Simulation summary

With HSE12s, we obtain for a slab model of the (11-20) surface of HgAsP (with a thickness of about 9 Å, orientation given in the ordered crystal's own axes) (remark: doubtful: this k-mesh is coarse for a metal) an ionization potential of 4.77 eV.
Calculations on a (010) slab of monoclinic AlGa2AsSe3 (No. 8) (7.7 Å thick) with MGGAC (remark: doubtful: the cells may differ in a second way, such as a distortion that only some of them made, so their differences needn't come from the stated change) yield an ionization potential of 6.62 eV.
With HSE, we obtain for the (100) surface of BaAgSF (P4/nmm) (16.8 Å film) an ionization potential of 4.51 eV.
With rVV10, we obtain for an atomically thin sheet of monoclinic Pb5S2I6 (No. 12) (3-layer stack) an ionization potential of 5.91 eV.